DFT results

DFT-HSE06 predicts that Cl in an interstitial position in cubic diamond (C) (in the most stable geometry along its diffusion pathway) (remark: the same calculation in r2SCAN missed its lab check) has a relaxation volume at charge -1, Fermi level at the top of the valence band of 18.1 Å³ and a relaxation volume for q = -1, EF at the CBM of 17.2 Å³.
DFT-r2SCAN gives B on Si's site next to N on Si's site in diamond cubic Si (space group Fd-3m) (in its lowest form at each charge) a relaxation volume of the defect with charge 0 of -29.3 Å³, a biaxial strain coefficient of the formation energy, (001) plane, tensile strain positive, charge state q = 0 of 225 meV/%, a strain derivative of the defect formation energy for uniaxial stress along [110] (tensile strain positive), charge state 0, minimum over defect orientations of 34 meV/% and a maximum ∂E_form/∂ε over orientations, uniaxial tension along [110] with lateral relaxation, charge state 0 of 176 meV/%.
DFT-HSE06 gives the Ca-vacancy pair (Ca_Ga–V_Ga) in GaN (in the most stable geometry along its diffusion pathway) (remark: the pair may not be bound; a rival form or path lies close; not checked against measurements) a relaxation volume at charge -4, Fermi level at the top of the valence band of 17.3 Å³ and a relaxation volume for q = -4, EF at the CBM of -7.1 Å³.
DFT-r2SCAN predicts that Ir on Zr's site in rock-salt ZrN (space group Fm-3m) (remark: not checked against measurements) has a defect relaxation volume of -2.9 Å³, a rate of change of formation energy with (001) in-plane biaxial tensile strain of 75 meV/% and a strain derivative of the defect formation energy under uniaxial tension along [100] of 31 meV/%.
DFT-HSE06 gives Ni on In's site in bixbyite In2O3 (space group Ia-3) (in its lowest form at each charge) (remark: not checked against measurements) a relaxation volume of the defect with charge 0 of -9.7 Å³.
DFT-r2SCAN gives Nb on Al's site in NiAl (space group Pm-3m) a ΔV_rel, 216-site supercell of 7.4 Å³, a nearest defect atom–Ni distance of 2.51 Å and a QTAIM charge of the Nb defect atom of 1.10 e.
DFT-HSE06 gives Cu in an interstitial position in monoclinic Ga2O3 (in the most stable geometry along its diffusion pathway) (remark: a rival form or path lies close; not checked against measurements) a relaxation volume at charge +2, Fermi level at the top of the valence band of 13.2 Å³ and a relaxation volume for q = +2, EF at the CBM of 28.0 Å³.
DFT-r2SCAN predicts that F in an interstitial position in cubic BAs (space group No. 216) (in the most stable geometry along its diffusion pathway) (remark: a rival form or path lies close; not checked against measurements) has a relaxation volume at charge -1, Fermi level at the top of the valence band of 10.6 Å³ and a relaxation volume for q = -1, EF at the CBM of 11.7 Å³.
HSEsol gives the Hf-Zn pair (Hf_In–Zn_Ga) in InGaZnO4 (space group No. 10) (no cation disorder, lowest-energy defect geometry at each charge) (remark: not checked against measurements) a relaxation volume at charge +1, Fermi level at the top of the valence band of 3.5 Å³ and a relaxation volume for q = +1, EF at the CBM of 7.2 Å³.
DD-r²SCAN gives the Al-N pair (Al_Ti–N_O) in anatase TiO2 (space group No. 141) (lowest-energy configuration for each charge state) (remark: the pair may not be bound; not checked against measurements) a relaxation volume at charge -2, Fermi level at the top of the valence band of -1.0 Å³, a relaxation volume for q = -2, EF at the CBM of -0.6 Å³, a linear strain dependence of the formation energy under in-plane biaxial tension on (001), defect charge -2, Fermi level pinned at the valence band edge of -121 meV/%, a dE_f/dε for uniaxial stress ∥ [100] (ε > 0 in tension, q = -2, EF = E_VBM, min. over orientations) of -70 meV/% and a maximum strain derivative of the defect formation energy over orientations, uniaxial tension along [100], charge state -2, Fermi level at the VBM of -27 meV/%.
DFT-r2SCAN predicts that interstitial Si in LaSi2 (space group I41/amd) (in an open site, not as a dumbbell, lowest such form found) has a ΔV_rel, 96-site supercell of 23.9 Å³ and a Bader charge of the Si interstitial of -0.61 e.
DFT-r2SCAN gives interstitial H in V2AlC (space group P63/mmc) (another low site, H next to 1 Al and 3 V, 1.53 Å from the nearest ideal Al site) (remark: rough, from a coarse k-mesh) a defect relaxation volume of 1.9 Å³.